First-principles data

With MEAM (force field), we obtain for TiAl2 (Cmmm) (+2.4% uniaxial strain along [100], other dimensions held) an E(ε) − E(0) of 5.348 meV atom⁻¹ and a uniaxial stress (+ tensile, − compressive) of 4.249 GPa.
With GFN1-xTB (tight binding), we obtain for Bi2Te3 (R-3m) (+1% biaxial strain in the (0001) plane) an E(ε) − E(0) of 0.825 meV atom⁻¹ and a mean in-plane stress σ_∥ (positive = tensile) of 0.428 GPa.
Calculations on SnSi7C8 (R3m) (-0.5% uniaxial strain along [0001]) with DFT-PBE yield an E(ε) − E(0) of 0.438 meV atom⁻¹ and a uniaxial stress (+ tensile, − compressive) of -2.435 GPa.
Calculations on sinoite (Si2N2O) (+3% (100) biaxial strain) with CHGNet 0.3.0 (machine-learned potential) yield an E(ε) − E(0) of 18.35 meV atom⁻¹ and a mean in-plane stress σ_∥ (positive = tensile) of 7.794 GPa.
With PET-MAD-S 1.6 (machine-learned potential), we obtain for TiSnO4 (Pnc2, No. 30) ([010] axis strained uniaxially by -0.8%) an E(ε) − E(0) of 0.358 meV atom⁻¹ and a uniaxial stress (+ tensile, − compressive) of -1.288 GPa.
With Tersoff (force field), we obtain for 6H-SiC (P63mc, No. 186) ([0001] axis strained uniaxially by +1.5%) an E(ε) − E(0) of 3.793 meV atom⁻¹ and a uniaxial stress (+ tensile, − compressive) of 7.768 GPa.
With DFT-PBE, we obtain for příbramite (CuSbSe2) (Pnma, No. 62) (-2.4% (010) biaxial strain) an E(ε) − E(0) of 6.796 meV atom⁻¹ and a mean in-plane stress σ_∥ (positive = tensile) of -1.841 GPa.
With DFT-PBE, we obtain for Ga3AlP2As2 (Cm, No. 8) (+1.5% uniaxial deformation along [001], cell otherwise fixed) an E(ε) − E(0) of 2.094 meV atom⁻¹ and a uniaxial stress (+ tensile, − compressive) of 1.991 GPa.
With PET-OMat-S (machine-learned potential), we obtain for Fe6CoPt (P4/mmm) (+3% biaxial strain in the (001) plane, other dimensions held) an E(ε) − E(0) of 23.76 meV atom⁻¹ and a mean in-plane stress σ_∥ (positive = tensile) of 9.867 GPa.
With SevenNet-0 (machine-learned potential), we obtain for CoPtNi2Si4 (Pm, No. 6) (+1.6% uniaxial deformation along [100], cell otherwise fixed) an E(ε) − E(0) of 2.275 meV atom⁻¹ and a uniaxial stress (+ tensile, − compressive) of 3.466 GPa.
Calculations on Pb2SnSeTe2 (Cm, No. 8) (-1.5% (100) biaxial strain) with DFT-r2SCAN yield an E(ε) − E(0) of 2.319 meV atom⁻¹ and a mean in-plane stress σ_∥ (positive = tensile) of -0.770 GPa.
With AM05, we obtain for Nb3Sb (Pm-3n) (-3.6% biaxial strain in the (001) plane) an E(ε) − E(0) of 64.39 meV atom⁻¹ and a mean in-plane stress σ_∥ (positive = tensile) of -16.72 GPa.
Calculations on Ga2AlN3 (P3m1, No. 156) (+1.5% (0001) biaxial strain) with SevenNet-l3i5+D3(BJ) (machine-learned potential) yield an E(ε) − E(0) of 6.411 meV atom⁻¹ and a mean in-plane stress σ_∥ (positive = tensile) of 5.985 GPa.
Calculations on MoRe2O9 (P4/mmm, No. 123) (+2% (100) biaxial strain) with DFT-PBE yield an E(ε) − E(0) of 19.64 meV atom⁻¹ and a mean in-plane stress σ_∥ (positive = tensile) of 11.01 GPa.
Calculations on Si2GeSn (P-4m2, No. 115) (-2% (001) biaxial strain) with MS2 yield an E(ε) − E(0) of 8.576 meV atom⁻¹ and a mean in-plane stress σ_∥ (positive = tensile) of -2.851 GPa.
Calculations on CuRh2O4 (Fd-3m) (-0.75% uniaxial strain along [110]) with PET-OMat-S (machine-learned potential) yield an E(ε) − E(0) of 0.197 meV atom⁻¹ and a uniaxial stress (+ tensile, − compressive) of -0.786 GPa.